DFT results

Compound & Case & Theory & Remark & Result \\
\hline
pristine (010) facet of Pnma NiSi (smallest lattice constant b) & F atom (in C4F5; bonded to C; F-C 1.42 Å; one of 4 alike) of reacted hexafluorobutadiene (split into C4F5 (on Ni and Si) and F (on Si)), 0.89 nm⁻² coverage & RPBE ΔSCF on r2SCAN+rVV10 geometries & its lab check passed, but had no case like this; the thin slab distorts; the surface is metastable, as it has a lower form; other products may be lower & F 1s core-level binding energy (CLBE, Fermi-level reference, aligned to one measured peak) 685.68 eV \\
bare W(110) slab & F atom (bonded to 2 W of the surface) of the adsorbed product of the step MoF6 → MoF5* + F*, 0.88 nm⁻² coverage & RPBE ΔSCF on r2SCAN+rVV10 geometries & its lab check passed, but had no case like this; the product may have lower forms & F 1s core-level binding energy (CLBE, Fermi-level reference, aligned to one measured peak) 684.28 eV \\
bare RuAl(110) & F atom (bonded to Al and Ru of the surface) of reacted ClF3 (split into Cl (on Al and Ru), F (on Al and Ru) and 2 × F (on Al)), coverage 1.00 per nm² & PBEsol ΔSCF on r2SCAN+rVV10 geometries & its lab check passed, but had no case like this; other products may be lower & F 1s core-level binding energy (CLBE, Fermi-level reference, aligned to one measured peak) 684.23 eV \\
β-Si3N4(0001) with 6.0 NH2 and 6.0 NH per nm² & F atom (bonded to Hf; one of 2 alike) of intact adsorbed HfF4, coverage 0.67 per nm² & r2SCAN ΔSCF on r2SCAN+rVV10 geometries & its lab check passed, but had no case like this & E_B(F 1s) (adsorbate-free surface E_vac = 0, calibrated to one experimental line) 689.62 eV \\
bare Ru(0001) slab & F atom (in F3S; bonded to S; one of 3 alike) of reacted SF6 (split into F3S (on Ru) and 3 × F (on Ru)), 0.99 nm⁻² coverage & PBEsol ΔSCF on r2SCAN+rVV10 geometries & its lab check passed, but had no case like this; other products may be lower & F 1s core-level binding energy (CLBE, Fermi-level reference, aligned to one measured peak) 686.04 eV \\
pristine monoclinic HfO2(-111) & F atom (in C4F5; bonded to C, and to Hf of the surface) of reacted hexafluorobutadiene (split into C4F5 (on Hf and O) and F (on Hf)), 0.76 nm⁻² coverage & HSE06 ΔSCF on r2SCAN+rVV10 geometries & its lab check passed, but had no case like this; other products may be lower & E_B(F 1s) (adsorbate-free surface E_vac = 0, calibrated to one experimental line) 692.97 eV \\
bare Ir(111) slab & F atom (bonded to Mo, and to Ir of the surface; one of 3 alike) of intact adsorbed MoF6, 0.98 nm⁻² coverage & r2SCAN ΔSCF on r2SCAN+rVV10 geometries & its lab check passed, but had no case like this; partly dissociated, with a bond stretched by over 18% & F 1s core-level binding energy (CLBE, Fermi-level reference, aligned to one measured peak) 682.97 eV \\
adsorbate-free Ge(100) with buckled Ge-Ge dimers in a p(2×2) arrangement & F atom (bonded to Ge of the surface; F-surface Ge 1.76 Å) of reacted XeF2 (split into Xe (with no bond to the surface) and 2 × F (on Ge)), 0.78 nm⁻² coverage & r2SCAN ΔSCF on r2SCAN+rVV10 geometries & its lab check passed, but had no case like this; other products may be lower & E_B(F 1s) (adsorbate-free surface E_vac = 0, calibrated to one experimental line) 688.93 eV \\
F/Si(100)-(2×1) (1 ML, one F per dimer atom) & surface F atom (bonded to Al of the adsorbate; 1.2 Å below the adsorbate-free surface's top heavy atom) beside reacted AlMe2(OiPr) (turned into C5H13AlFO (with F from the slab, on Si)), 0.85 nm⁻² coverage & r2SCAN ΔSCF on r2SCAN+rVV10 geometries & its lab check passed, but had no case like this; other products may be lower & E_B(F 1s) (adsorbate-free surface E_vac = 0, calibrated to one experimental line) 690.51 eV \\
bare Cu(111) slab & F atom (bonded to 3 Cu of the surface; one of 2 alike) of reacted F2 (split into 2 × F (on Cu)), 1.14 nm⁻² coverage & r2SCAN ΔSCF on r2SCAN+rVV10 geometries & its lab check passed, but had no case like this; other products may be lower & F 1s core-level binding energy (CLBE, Fermi-level reference, aligned to one measured peak) 683.02 eV \\
amorphous Al2O3 with 7.2 F atoms/nm² & surface F atom (bonded to 2 Al; 0.1 Å above the adsorbate-free surface's top heavy atom) beside intact adsorbed WF6, 0.90 nm⁻² coverage & HSE06 ΔSCF on r2SCAN+rVV10 geometries & its lab check passed, but had no case like this; one small patch, and a learned potential made the glass; the surface is metastable, as it has a lower form; a bond of the surface opens & E_B(F 1s) (adsorbate-free surface E_vac = 0, calibrated to one experimental line) 693.00 eV \\
bare CoSi2(111), ending in a Si-Co-Si trilayer & F atom (bonded to Si of the surface; one of 3 alike) of reacted SF4 (split into FS (on Co and Si) and 3 × F (on Si)), coverage 0.91 per nm² & r2SCAN ΔSCF on r2SCAN+rVV10 geometries & its lab check passed, but had no case like this; other products may be lower & F 1s core-level binding energy (CLBE, Fermi-level reference, aligned to one measured peak) 684.81 eV \\
bare a-InGaZnO4 & F atom (bonded to Zn and In of the surface) of reacted HF (split into F (on In and Zn) and H (on O)), 0.86 nm⁻² coverage & r2SCAN ΔSCF on r2SCAN+rVV10 geometries & its lab check passed, but had no case like this; one small patch, and a learned potential made the glass; other products may be lower & E_B(F 1s) (adsorbate-free surface E_vac = 0, calibrated to one experimental line) 690.76 eV \\
hydroxylated wz-ZnO(0001) (5.6 μ-OH nm⁻²) & F atom (in F5W; bonded to W, and to Zn of the surface) of the adsorbed product of the step O-H* + WF6 → O-WF5* + HF, 0.92 nm⁻² coverage & HSE06 ΔSCF on r2SCAN+rVV10 geometries & its lab check passed, but had no case like this; the slab has an unscreened polarization field; the slab's own field lowers the top's lines by roughly 0.2 eV against the substrate's; the product may have lower forms & E_B(F 1s) (adsorbate-free surface E_vac = 0, calibrated to one experimental line) 687.59 eV \\
clean InP(110) slab & F atom (bonded to P of the surface) of reacted XeF2 (split into Xe (with no bond to the surface), F (on P) and F (on In)), 0.68 nm⁻² coverage & PBEsol ΔSCF on r2SCAN+rVV10 geometries & its lab check passed, but had no case like this; other products may be lower & E_B(F 1s) (adsorbate-free surface E_vac = 0, calibrated to one experimental line) 690.70 eV \\
α-quartz SiO2(0001) with 9.7 geminal silanols per nm² & F atom (bonded to Si of the surface) of reacted F2 (split into FHO (with OH from the slab, with no bond to the surface) and F (on Si)), coverage 0.70 per nm² & HSE06 ΔSCF on r2SCAN+rVV10 geometries & its lab check passed, but had no case like this; other products may be lower & E_B(F 1s) (adsorbate-free surface E_vac = 0, calibrated to one experimental line) 692.57 eV \\
clean (001)-oriented C54 TiSi2 surface & F atom (bonded to C; one of 3 alike) of intact adsorbed CF3COOH, 0.64 nm⁻² coverage & r2SCAN ΔSCF on r2SCAN+rVV10 geometries & its lab check passed, but had no case like this; the thin slab distorts; the surface is metastable, as it has a lower form & F 1s core-level binding energy (CLBE, Fermi-level reference, aligned to one measured peak) 688.57 eV \\
bare Mo(110) & F atom (bonded to Hf, and to Mo of the surface; one of 3 alike) of intact adsorbed HfF4, coverage 0.89 per nm² & r2SCAN ΔSCF on r2SCAN+rVV10 geometries & its lab check passed, but had no case like this & F 1s core-level binding energy (CLBE, Fermi-level reference, aligned to one measured peak) 684.77 eV \\
bare TiN(100) & F atom (bonded to Mo, and to Ti of the surface; one of 4 alike) of intact adsorbed MoF6, coverage 0.86 per nm² & RPBE ΔSCF on r2SCAN+rVV10 geometries & its lab check passed, but had no case like this & F 1s core-level binding energy (CLBE, Fermi-level reference, aligned to one measured peak) 684.37 eV \\
bare Rh(111) & F atom (bonded to Mo; F-Mo 1.87 Å) of intact adsorbed MoF6, coverage 1.01 per nm² & PBEsol ΔSCF on r2SCAN+rVV10 geometries & its lab check passed, but had no case like this; a charge-transfer final state, so the main line may lie higher & F 1s core-level binding energy (CLBE, Fermi-level reference, aligned to one measured peak) 682.96 eV \\
a-Al2O3/a-In3GaZn2O8 stack & added F atom (bonded to 1 In at 2.11 Å; 2.6 Å into the amorphous In3GaZn2O8 from the interface) at an O vacancy with added F (charge +1; 2.6 Å into the amorphous In3GaZn2O8 from the interface) in a stack & r2SCAN ΔSCF on HSE06 geometries & atoms' shifts narrowly missed their lab check; one small model of the interface & F 1s binding energy relative to the valence band maximum of amorphous In3GaZn2O8, calibrated to one measured peak 684.18 eV \\
pristine anatase TiO2(101) & F atom (in C5HF6O2; bonded to C; one of 6 alike) of reacted hexafluoroacetylacetone (enol) (split into C5HF6O2 (on Ti) and H (on O)), 0.86 nm⁻² coverage & r2SCAN ΔSCF on r2SCAN+rVV10 geometries & its lab check passed, but had no case like this; other products may be lower & E_B(F 1s) (adsorbate-free surface E_vac = 0, calibrated to one experimental line) 693.41 eV \\